Calculated properties

a-La$_{0.9}$Zr$_{0.1}$O$_{1.13}$N$_{0.28}$/GaN insulator-semiconductor interface by r2SCAN with hybrid band edges (remark: a learned potential made the glass) -> hole tunneling barrier -0.65 eV
Ir$_3$Os on top of a-ZrO$_2$ by r2SCAN with HSE06 band edges (remark: a learned potential made the glass; doubtful) -> p-type barrier height 3.116 eV
crystalline Ta$_3$HfN$_4$ on top of a-HfSiO$_4$, with 2 O/nm² at the interface by r2SCAN with HSE06 band edges (remark: a learned potential made the glass; doubtful) -> p-type barrier height 3.032 eV
BaW on top of a-Al$_2$O$_3$ by r2SCAN with HSE06 band edges (remark: a learned potential made the glass; doubtful) -> p-type barrier height 5.042 eV